According to DFT-PBE, Pb3STe2 (I4/mmm) (+0.8% biaxial strain in the (001) plane) has an electron effective mass of 0.17 m_e.
According to DFT (LDA), ordered Mg0.25Cd0.25Zn0.5O (Pmm2) (-2% biaxial strain in the (100) plane) has an electron effective mass of 0.17 m_e.
According to SCAN, ordered Sn0.25Ge0.75Se0.75Te0.25 (Pm) (remark: doubtful) has an electron effective mass of 0.23 m_e.
At the GLLB-SC level, scandium gallium aluminum oxide (ScGa2AlO6) (R3) shows an electron effective mass of 0.42 m_e.
At the DFT-r2SCAN level, C2N2Se2Sr (C2/c) (on the lattice of SrC2N2S2) shows an electron effective mass of 1.40 m_e.
According to DFT-PBEsol, GaAlO3 (R32) has an electron effective mass of 0.31 m_e.
According to r2SCAN+rVV10, N2PbSi (P3m1) (+1% biaxial strain in the (0001) plane, other dimensions held) (remark: doubtful) has an electron effective mass of 0.60 m_e.
At the DFT-PBEsol level, cesium indium chloride (CsInCl4) (P42/nmc) (at 4 GPa) shows an electron effective mass of 0.47 m_e.
At the DFT-PBEsol level, tin cadmium selenide (SnCdSe2) (R3m) shows an electron effective mass of 0.14 m_e.
According to revPBE, ordered W0.5Mo0.5SSe (Pm) (-4.5% biaxial strain in the (001) plane) (remark: doubtful) has an electron effective mass of 0.42 m_e.
According to GLLB-SC, a 2D form of ordered W0.25Mo0.75S2 has an electron effective mass of 0.40 m_e.
At the DFT-r2SCAN level, LaLuO7Si2 (C2) (+4.5% shear strain between [100] and [010]) shows an electron effective mass of 0.56 m_e.
At the DFT-PBEsol level, rubidium hexafluoronickelate(IV) (Fm-3m) shows an electron effective mass of 3.24 m_e.
At the DFT (LDA) level, ordered ZnS0.6Se0.4 (R3m) (+4.5% shear strain between [11-20] and [1-100]) shows an electron effective mass of 0.14 m_e.
According to DFT (LDA), lonsdaleite (carbon) (P63/mmc) (+1% biaxial strain in the (0001) plane) has an electron effective mass of 0.38 m_e. Experimentally, unstrained C (diamond, Fd-3m) has an electron mass of 0.386 m_e (single crystal, conductivity, time-resolved cyclotron resonance).
According to mBJ, ordered Sc0.4Ga0.4Al0.2N (C2/m) (on the lattice of Sc2In2AlN5) has an electron effective mass of 0.68 m_e.